* solid Pt(C10H5F7NO)2 (C10H5F7NO has SMILES [O-]C(=Cc1ccccn1)C(F)(F)C(F)(F)C(F)(F)F), molecular solid, space group: P21/c, formula units per primitive cell: 2, packing: hypothetical, from the Pd analog: rev-vdW-DF2 (remark: this method missed its lab check on differences between like compounds; this functional's sublimation energies depend on the pseudopotentials) subl. enthalpy (298 K) 159.3 kJ mol⁻¹
* an extra Ge atom in amorphous Cu50Zr50, relaxed from the largest voids, mean over sites: RPBE on r²SCAN geometries (remark: the same calculation in r2SCAN missed its lab check; a learned potential made the glass; other atoms move most in some hops; single hops understate the barrier to diffusion) Em of the easiest single hop 0.70 eV